DFT results

With r2SCAN meta-GGA, we obtain for rhombohedral SnGe5Si8 (R3m, #160) a lattice constant a of 3.953 Å and a c-axis length of 68.07 Å.

Calculations on copper replacing ruthenium (Cu_Ru) in rhombohedral SrRuIr2Ga4 (R-3m, #166) (substituted fraction x = 1/4) with r2SCAN meta-GGA yield a lattice constant a of 4.219 Å, a c-axis length of 27.52 Å, an average distance from the dopant site to its 8 nearest neighbors of 2.588 Å and an atomic volume change ΔΩ/Ω_0 of 0.020 %.

With r2SCAN meta-GGA, we obtain for tantalum replacing tungsten (Ta_W) in monoclinic WAs2 (C2/m, #12) (16.7% Ta substitution) a lattice constant a of 9.120 Å, a lattice constant b of 3.371 Å, a c-axis length of 7.700 Å, an average distance from the dopant site to its 11 nearest neighbors of 2.829 Å and an atomic volume change ΔΩ/Ω_0 of 1.087 %.

With DFT (PBEsol), we obtain for In3S4 (I41/amd) a lattice constant a of 7.793 Å and a c-axis length of 10.92 Å.

With r2SCAN+D3(BJ), we obtain for tellurium replacing sulfur (Te_S) (site 2 of 3) in monoclinic V2Pt2S3Se5 (Cm, #8) (substituted fraction x = 1/6) a lattice constant a of 24.19 Å, a lattice constant b of 3.567 Å, a c-axis length of 5.880 Å, an average distance from the dopant site to its 3 nearest neighbors of 2.641 Å and an atomic volume change ΔΩ/Ω_0 of 3.094 %.

Calculations on aluminum replacing tin (Al_Sn) in hexagonal RbSnBi (P6_3mc, #186) (substituted fraction x = 1/8) with r2SCAN meta-GGA yield a lattice constant a of 4.583 Å, a c-axis length of 13.54 Å, an average distance from the dopant site to its 3 nearest neighbors of 2.818 Å and an atomic volume change ΔΩ/Ω_0 of -0.453 %.

With r2SCAN meta-GGA, we obtain for platinum replacing iron (Pt_Fe) in tetragonal FeMnAl2 (P4/mmm, #123) (substituted fraction x = 1/8) (remark: doubtful: the cells may be in different spin or electronic states, so their differences needn't come from the stated change) a lattice constant a of 2.916 Å, a c-axis length of 6.130 Å, an average distance from the dopant site to its 8 nearest neighbors of 2.551 Å and an atomic volume change ΔΩ/Ω_0 of 4.654 %.

With DFT (PBEsol), we obtain for orthorhombic Cd5ZnTe6 (I222, #23) a lattice constant a of 4.535 Å, a lattice constant b of 7.683 Å and a c-axis length of 20.28 Å.

Calculations on cubic Fe2AlGe (Pm-3m, #221) with r2SCAN meta-GGA yield a lattice constant a of 5.673 Å.

Calculations on Se substituting for S in Rb2AgTaS4 (P-1) (1 in 16) with HSE06 hybrid DFT yield a lattice constant a of 6.013 Å, a lattice constant b of 7.591 Å, a c-axis length of 12.37 Å, an average distance from the dopant site to its 2 nearest neighbors of 2.540 Å and an atomic volume change ΔΩ/Ω_0 of 0.634 %.

Calculations on cadmium replacing antimony (Cd_Sb) in a sheet of Cu2Sb2S5 (substituted fraction x = 1/8) with r2SCAN meta-GGA (remark: doubtful: the cells may differ in a second way, such as a distortion that only some of them made, so their differences needn't come from the stated change) yield a lattice constant a of 3.739 Å, a lattice constant b of 6.269 Å, a separation of the outermost nuclei along the surface normal of 6.061 Å and a change in the in-plane area per atom of -0.040 %.

With HSE06 hybrid DFT, we obtain for monoclinic Ga2Al3As5 (Cm, #8) a lattice constant a of 13.33 Å, a lattice constant b of 4.020 Å, a c-axis length of 9.843 Å, a density of 4.306 g/cm³, a mean nearest-neighbour distance of 2.460 Å and a lattice angle β of the conventional cell of 119.5 degrees.

With rVV10, we obtain for vanadium replacing molybdenum (next to 3 S and 3 Se) in monoclinic W2Mo2S5Se3 (Cm, #8) (substituted fraction x = 1/4) a lattice constant a of 25.89 Å, a lattice constant b of 3.274 Å, a c-axis length of 5.663 Å, an average distance from the dopant site to its 6 nearest neighbors of 2.449 Å and an atomic volume change ΔΩ/Ω_0 of -0.567 %.

Calculations on hafnium replacing indium (Hf_In) (site 1 of 2) in super-Cmcm InSb (substituted fraction x = 1/12) with DFT (PBEsol) yield a lattice constant a of 6.002 Å, a lattice constant b of 6.135 Å, a c-axis length of 17.43 Å, an average distance from the dopant site to its 8 nearest neighbors of 3.104 Å and an atomic volume change ΔΩ/Ω_0 of -1.843 %.

With r2SCAN meta-GGA, we obtain for Pd substituting for Mo in gamma-MoC (P-6m2) (1 in 18) a lattice constant a of 2.916 Å, a c-axis length of 2.815 Å, an average distance from the dopant site to its 6 nearest neighbors of 2.285 Å and an atomic volume change ΔΩ/Ω_0 of 0.253 %.

With DFT (PBEsol), we obtain for monoclinic Ca2ScMoO6 (C2/m, #12) a lattice constant a of 9.483 Å, a lattice constant b of 5.558 Å, a c-axis length of 5.535 Å and a lattice angle β of the conventional cell of 125.1 degrees.

Calculations on rhombohedral Sn4GeSi3 (R3m, #160) with DFT (PBEsol) yield a lattice constant a of 4.210 Å and a c-axis length of 42.40 Å.

Calculations on cadmium replacing gallium (Cd_Ga) in trigonal Zr6CuGa2 (P31m, #157) (substituted fraction x = 1/12) with r2SCAN meta-GGA yield a lattice constant a of 7.824 Å, a c-axis length of 3.451 Å, an average distance from the dopant site to its 9 nearest neighbors of 3.016 Å and an atomic volume change ΔΩ/Ω_0 of 0.580 %.

Calculations on orthorhombic Na2PtTe2 (Cmc2_1, #36) with r2SCAN meta-GGA yield a lattice constant a of 3.940 Å, a lattice constant b of 11.49 Å and a c-axis length of 12.13 Å.

With r2SCAN meta-GGA, we obtain for tetragonal Hf3RuCu2 (P4/mmm, #123) a lattice constant a of 3.224 Å and a c-axis length of 9.640 Å.

With r2SCAN meta-GGA, we obtain for osmium replacing ruthenium (Os_Ru) in cubic Ru3Sn7 (Im-3m, #229) (substituted fraction x = 1/12) a lattice constant a of 9.408 Å, an average distance from the dopant site to its 9 nearest neighbors of 2.781 Å and an atomic volume change ΔΩ/Ω_0 of 0.095 %.

Calculations on N substituting for P (site 1 of 2) in Ga6P5As (P31m) (1 in 15) with r2SCAN meta-GGA yield a lattice constant a of 6.635 Å, a c-axis length of 6.311 Å, an average distance from the dopant site to its 4 nearest neighbors of 2.058 Å and an atomic volume change ΔΩ/Ω_0 of -2.885 %.

Calculations on orthorhombic Ru3NiAl6 (Amm2, #38) with r2SCAN meta-GGA yield a lattice constant a of 4.316 Å, a lattice constant b of 4.317 Å and a c-axis length of 14.30 Å.

With r2SCAN meta-GGA, we obtain for tetragonal MgScCo4B4 (P4/mmm, #123) a lattice constant a of 3.457 Å and a c-axis length of 8.257 Å.

With r2SCAN meta-GGA, we obtain for rhombohedral PdCuO2 (R-3m, #166) (remark: doubtful: a missing or small moment may come from starting with too little spin, or none) a lattice constant a of 2.928 Å, a c-axis length of 17.92 Å, a density of 7.563 g/cm³, a mean nearest-neighbour distance of 1.960 Å and an average distance d_avg from Cu to the 6 nearest atoms of 1.982 Å.

With DFT (PBEsol), we obtain for Ni8Si (I4/mmm) a lattice constant a of 7.315 Å and a c-axis length of 3.480 Å.

Calculations on bismuth replacing antimony (Bi_Sb) (6-fold site) in rhombohedral Sb4Te3 (R-3m, #166) (substituted fraction x = 1/28) with r2SCAN meta-GGA yield a lattice constant a of 4.325 Å, a c-axis length of 43.39 Å, an average distance from the dopant site to its 6 nearest neighbors of 3.150 Å and an atomic volume change ΔΩ/Ω_0 of 0.360 %.

Calculations on gold replacing palladium (Au_Pd) (site 2 of 2) in D022 TaPd3 (substituted fraction x = 1/27) with r2SCAN meta-GGA yield a lattice constant a of 3.893 Å, a c-axis length of 8.047 Å, an average distance from the dopant site to its 12 nearest neighbors of 2.804 Å and an atomic volume change ΔΩ/Ω_0 of 0.420 %.

With r2SCAN meta-GGA, we obtain for Ru substituting for Al in B20 PtAl (P213) (1 in 16) a lattice constant a of 4.888 Å, an average distance from the dopant site to its 7 nearest neighbors of 2.715 Å and an atomic volume change ΔΩ/Ω_0 of 0.624 %.

Calculations on lead replacing vanadium (Pb_V) (site 2 of 2) in rhombohedral Ta2Nb2V3C7 (R-3m, #166) (16.7% Pb substitution) with r2SCAN meta-GGA yield a lattice constant a of 3.112 Å, a c-axis length of 54.16 Å, an average distance from the dopant site to its 6 nearest neighbors of 2.668 Å and an atomic volume change ΔΩ/Ω_0 of 5.493 %.

Calculations on orthorhombic Cu2HgSiO4 (Pmn2_1, #31) with r2SCAN meta-GGA yield a lattice constant a of 6.488 Å, a lattice constant b of 5.173 Å, a c-axis length of 5.721 Å, a density of 7.261 g/cm³, a mean nearest-neighbour distance of 1.805 Å and an average distance d_avg from Hg to the 3 nearest atoms of 2.359 Å.

Calculations on In substituting for Ge (next to 1 C) in SnGe4C (Cm) (6.25% In) with r2SCAN meta-GGA yield a lattice constant a of 13.01 Å, a lattice constant b of 3.767 Å, a c-axis length of 5.585 Å, an average nearest-neighbor distance at the doped site of 2.197 Å and an atomic volume change ΔΩ/Ω_0 of 1.526 %.